| crystal | symmetry | case | method | result |
|---|---|---|---|---|
| BaGeAs2O8 | C2/m, No. 12 | absolute temperature 600 K | r2SCAN meta-GGA | lattice contribution to the thermal conductivity along a within one grain of size 100 nm 1.2 W/m·K; b-axis κ_ph within one 100 nm crystallite 1.9 W/m·K; κ_L ∥ c (within one 100 nm grain) 0.99 W/m·K |
| rock-salt CaSe | Fm-3m | electrons | r²SCAN with spin–orbit coupling | thermopower S with 1e+18 carriers/cm³ at 300 K -495 uV/K; thermopower S with 1e+19 carriers/cm³ at 300 K -300 uV/K; thermopower S with 1e+20 carriers/cm³ at 300 K -124 uV/K; thermopower S with 1e+21 carriers/cm³ at 300 K -32 uV/K |